{"formula": "polar o-phase (Pca21) Hf0.5Zr0.5O2 (101) film with 6 layers of metal ions and vacuum on both sides", "case": "c as the polar axis, Hf layers alternating with Zr layers, 37 Å² surface cell with 1 H⁺ bound to the negative side and 1 OH⁻ to the positive side", "xc": "PBEsol on r2SCAN+rVV10 geometries", "remark": "not checked against measurements; the bare film is only metastable", "E(products) − E(reactants) per pair of charges put on the faces when the bare slab takes up H2O [eV]": -2.767}